First-principles data

| Crystal | Symmetry | System | Functional | Remark | Highest optical phonon frequency at Γ [cm⁻¹] |
|---|---|---|---|---|---|
| In4N2PSb | No. 156 | (0001)-plane biaxial strain: -3%, cell clamped out of plane | GGA-PBEsol | without LO-TO splitting | 506 |